First-principles data

Compound	Space group	System	Method	Result
orthorhombic Ru5Si3	Pbam, No. 55	tin replacing ruthenium (Sn(Ru)) (next to 8 Ru and 6 Si), 1 out of 20	MS-PBEl	density of states within about 0.4 eV of the Fermi energy 0.555 states/eV per atom
In5Ga3Te8	I4/mmm	neutral In vacancy (site 1 of 2), 32-atom cell	DFT-LDA	density of states within about 0.4 eV of the Fermi energy 0.399 states/eV per atom
tetragonal AgNi2VS4	P-42m, No. 111	tin replacing vanadium (Sn(V)), 1 out of 4	r²SCAN	density of states within about 0.4 eV of the Fermi energy 0.381 states/eV per atom; electron spin polarization in an energy window around EF -72.58 %; total spin moment ms of the cell 9 μB; maximum site-projected spin moment 1.009 μB
tetragonal LaSc2Ni	P4/mmm, No. 123	-	r²SCAN	density of states within about 0.4 eV of the Fermi energy 1.059 states/eV per atom
tetragonal ScPdAg	I4mm, No. 107	-	HSE	density of states within about 0.4 eV of the Fermi energy 0.446 states/eV per atom
Ir2InO6	P-31m	neutral In interstitial, 27-atom cell	v2-sregTM	density of states within about 0.4 eV of the Fermi energy 0.481 states/eV per atom; electron spin polarization in an energy window around EF -12.98 %; total spin moment ms of the cell 3.371 μB; maximum site-projected spin moment 0.530 μB
trigonal Nb2CuCS2	P3m1, No. 156	tungsten replacing niobium (W(Nb)) (3-fold site), 1 out of 8	GGA-PBEsol	density of states within about 0.4 eV of the Fermi energy 0.285 states/eV per atom
trigonal Ba6RhSb2	P31m, No. 157	neutral antimony self-interstitial (Sb(i)), 27-atom simulation cell	rev-vdW-DF2	density of states within about 0.4 eV of the Fermi energy 0.702 states/eV per atom
rhombohedral BaMgAgAl	R3m, No. 160	-	r²SCAN	density of states within about 0.4 eV of the Fermi energy 0.594 states/eV per atom
orthorhombic V5Sn	Cmmm, No. 65	-	DFT-LDA	density of states within about 0.4 eV of the Fermi energy 0.996 states/eV per atom
trigonal Ti6NO	P-31c, No. 163	neutral oxygen-site vacancy (V(O)), 64-atom simulation cell	DFT-LDA	density of states within about 0.4 eV of the Fermi energy 0.780 states/eV per atom
tetragonal RhPdCu6	P4/mmm, No. 123	neutral rhodium-on-palladium antisite defect (Rh(Pd)), 32-atom simulation cell	SG4	density of states within about 0.4 eV of the Fermi energy 0.759 states/eV per atom
HfTiNi2Cu2Ga2	P-4m2	-	r²SCAN+rVV10+SOC	density of states within about 0.4 eV of the Fermi energy 0.421 states/eV per atom
tetragonal Ta2Si	I4/mcm, No. 140	cobalt replacing tantalum (Co(Ta)), 1 out of 16	r²SCAN+SOC	density of states within about 0.4 eV of the Fermi energy 0.530 states/eV per atom
cubic YRhSb	F-43m, No. 216	lanthanum replacing yttrium (La(Y)), 1 out of 8	vdW-DF2	density of states within about 0.4 eV of the Fermi energy 0.960 states/eV per atom
Au2In2SnBi	R3m	-	HISS	density of states within about 0.4 eV of the Fermi energy 0.311 states/eV per atom